Calculated properties

## Al2AsSb (R3m)
MACE-MPA-0 (machine-learned potential) results
Voigt–Reuss–Hill shear modulus: 27.75 GPa
isotropic Young's modulus in the Voigt–Reuss–Hill (VRH) scheme: 72.21 GPa
C11: 102.0 GPa
C12: 39.61 GPa
C13: 37.23 GPa
C33: 112.9 GPa

## vanadium niobium oxide VNbO4 (I4_1md, No. 109), (110) slab, 4.7-Å-thick slab
HSE results
remark: doubtful: this k-mesh is coarse for a metal
valence band maximum below the vacuum level: 6.9 eV

## scandium indium nitride ScInN2 (R-3m, No. 166), neutral N vacancy defect (VN), in-plane biaxial strain of +2%, (0001) orientation (pseudocubic {111}), 28-atom simulation cell
GGA-PBE results
mean radial displacement of the defect's first coordination shell (positive outward): 0.031 Å
largest displacement of a host atom: 0.151 Å

## γ-TiAl (P4/mmm), (101) surface, 9.2 Å film
GGA-PBEsol results
γ_surf: 1.9 J/m2